Simulation summary

orthorhombic Ga1 Hf3 Mn1 Sb2 Zr2 in Amm2, orthorhombic, spins antiparallel between neighbouring (001) planes / r²SCAN / magnetic moment 0.0 μB/atom
tetragonal Ca2 Ir4 Si3 Ta1 in P-4m2, tetragonal / SevenNet-0 (machine-learned potential) / bulk modulus 166 GPa
monoclinic Pt1 Se6 Sn2 in C2/m, monoclinic, -2% isotropic strain within the (001) plane / r2SCAN+rVV10 / volume 24 Å³/atom
monoclinic As2 Ge3 Sb1 in C2/m, monoclinic / PET-OMat-S (machine-learned potential) (remark: doubtful: it includes the strain energy of another functional's geometry) / formation energy 0.0 eV/atom
tetragonal Mg1 Mn2 Rh3 in P4/mmm, tetragonal / MS1 (remark: doubtful: it includes the strain energy of another functional's geometry) / formation energy -0.4 eV/atom
monoclinic Al2 Co1 Pt1 in P2_1, monoclinic, uniaxial [100] strain of -0.75% / PET-OMat-S (machine-learned potential) / volume 14 Å³/atom
trigonal Nb5 Ta4 in P-3m1, trigonal / PBEsol / formation energy 0.0 eV/atom
hexagonal Ca1 Mg1 O1 S1 in P6_3mc, hexagonal / TM / hole mass (harmonic mean over directions) 0.755 m_e